| Compound | Space group | Functional | Remark | Percentage Re s character of the projected density of states at the Fermi level [%] | Re d contribution to the projected density of states at the Fermi level [%] | Co p-state weight in the summed PDOS at EF [%] | Co d contribution to the projected density of states at the Fermi level [%] | Percentage B s character of the projected density of states at the Fermi level [%] | B p-state weight in the summed PDOS at EF [%] |
|---|---|---|---|---|---|---|---|---|---|
| ReCoB | Pnma | DFT (r2SCAN) | not checked against measurements; the lattice has imaginary phonons at 295 K in one or more functionals | 1 | 48 | 1 | 45 | 1 | 5 |